Computed values

compound	space group	system	experimental value	theory	remark	energy of formation [eV/atom]
Ta2AuNiCu2In2	P-4m2	-	-	AM05	doubtful: it includes the strain energy of another functional's geometry	0.10
Ni3Cd	I4/mmm	-	-	OFR2	-	0.14
SnSe	P-6m2	-	SnSe (Pnma): formation enthalpy -92 kJ/mol (298 K)	PBEsol	-	-0.32
CsTaSb2O8	C2/m	-	-	LAK	doubtful: it includes the strain energy of another functional's geometry	-2.02
Ce2ZnNiN	P4/mmm	-	-	PBEsol	-	-0.40
SrNb2O6	Pmma	-	-	PBEsol	-	-2.90
Ni5Al3	P3m1	ferromagnetic order	-	PBEsol	-	-0.13
CsLaCdS3	Cmcm	-	-	PET-MAD-S 1.6+D3(BJ) (machine-learned potential)	-	-1.80